{"compound": "ScGaN2", "space_group": "R-3m", "system": "neutral gallium-on-scandium antisite, 28-atom supercell under +1% (0001) biaxial strain ({111} of the parent cubic lattice)", "method": "HSEsol", "calculated largest spacing between adjacent energy levels near the Fermi level [eV]": 2.925, "calculated energy gap between occupied and unoccupied states [eV]": 2.925}